According to HSE06 hybrid DFT, NbPd (101) (space group P4/mmm) (slab thickness = 13.8 Å) (remark: doubtful: it includes the strain energy of another functional's geometry) has a surface energy of 2.18 J/m².

According to r2SCAN meta-GGA, Zr4Fe3RuCo16 (space group P-43m) has a net moment of 1.40 μB per atom.

According to r2SCAN meta-GGA, LaYNiCu (110) (space group Amm2) (slab thickness = 8.5 Å) has a surface energy of 0.95 J/m².

At the vdW-DF-C09 level, AgBSe2 (110) (space group I-42d) (slab thickness = 10.0 Å) shows an electron affinity of 3.68 eV.